Computed values

r2SCAN predicts that a dilute Ti solute in L12 Ni3Pt (space group Pm-3m) (remark: it replaces Ni) has a dissolution energy at saturation of 0.57 eV, a volume change ΔV of 3.9 Å³ per solute atom and a magnetic moment of the solute atom of -0.3 μ_B.
r2SCAN gives a single antimony impurity atom in tetragonal Mo$_{5}$Si$_{3}$ (space group I4/mcm, #140) (remark: it replaces Si) a dissolution energy at saturation of 1.55 eV and a volume change ΔV of 8.6 Å³ per solute atom.